When CoNi2Au6Ga6 (R3) is calculated with DFT-HSE06 (remark: doubtful: it includes the strain energy of another functional's geometry), the ΔH_mix relative to CoAu2Ga2 (P3m1) and NiAu2Ga2 (P3m1) is 82.86 meV atom⁻¹.